According to r2SCAN+rVV10, a Mg3CdTe4(110) slab (#215) (against: water) has a semilocal ionisation energy of 6.01 eV and a semilocal electron affinity of 3.47 eV.
According to r2SCAN+rVV10, Ti13W2O32 (#5) has a volume of 10.5 Å³/atom.
At the the study of a defect (r2SCAN+rVV10, against HSE06's band edges) level, the point defect Zr_Al in InAlN2 (#33) shows a defect's formation energy in mid-gap, under the growth that favours it of 0.13 eV.
At the DFT-r2SCAN level, AcAsS (#12) shows a bulk modulus of 67 GPa.
At the DFT-HSE06 level, Ti3B8O6N8 (P-3) shows a calculated band gap of 1.89 eV.
According to r2SCAN+D4, TeSeO5 (P-1) has a formation energy of -0.85 eV/atom.
At the DFT-r2SCAN level, the (101) surface of CaCoAlO4 (Pnma) (no spin) shows a surface energy of 1.74 J/m2.
According to r2SCAN+U, Sr10Fe5WMo4O30 (#2) (remark: the crystal is unstable) has an energy to give off O2 of 6.08 eV per molecule.